DFT results

Compound & Case & Method & Remark & Result \\
\hline
(101)-oriented alpha-cristobalite SiO$_{2}$ with 4.9 Q3 Si-OH surface sites per nm² & band of the bend of CH bonded to two C and O (mixed with the umbrella of CH3 bonded to C; 2 modes per cell) at the reacting site after the step O-SiMe3* + AlMe2(OiPr) → O-AlMe(OiPr)* + SiMe4 (earlier: SiMe3(NMe2) binds at O-H and loses NMe2 as HNMe2), cell area 1.6 nm² & rev-vdW-DF2 & such values missed their lab check in r2SCAN+rVV10; the product may have lower forms & intensity-weighted harmonic frequency ΣI_iω_i/ΣI_i 1331 1/cm \\
bare Ir(111) & band of the antisymmetric N-C stretch of CH3 bonded to N (mixed with the rock of CH3 bonded to N; the lower in wavenumber of 2 such; one mode per cell) at the reacting site before the step NMe2* + H* → HNMe2 (earlier: HNMe2 dissociates at a bond to H), 1.0 nm² cell & DFT (PBEsol) & such values missed their lab check in r2SCAN+rVV10 & wave number (harmonic) 987 1/cm \\
aminated monoclinic HfO2(001), with 3.8 bridging NH2 and 3.8 bridging OH per nm² & band of the O-H stretch of hydrogen-bonded OH bonded to two Hf (the higher in wavenumber of 2 such; one mode per cell) at the reacting site after the step N-H* + MoO2Cl2 → N-MoO2Cl* + HCl, 1.1 nm² cell & rev-vdW-DF2 & such values missed their lab check in r2SCAN+rVV10; the product may have lower forms & wave number (harmonic) 2787 1/cm \\
β-phase Si$_{3}$N$_{4}$ (0001) surface with areal densities of 6.0 NH$_{2}$/nm² and 6.0 NH/nm² & band of the Si-N stretch of NH2 bonded to Hf and Si (3 modes per cell) at the reacting site before the step N-H* + N-Hf(NH2)3* → (N)2Hf(NH2)2* + NH3 (earlier: HfCl4 binds at N-H and loses Cl as HCl, then NH3 replaces the grafted group's Cl with NH2, releasing HCl (three times)), cell area 1.5 nm² & r2SCAN+rVV10 & such values missed their lab check in r2SCAN+rVV10 & intensity-weighted harmonic frequency ΣI_iω_i/ΣI_i 791 1/cm; vibrational wavenumber in the harmonic approximation with hydrogen exchanged for deuterium 706 1/cm \\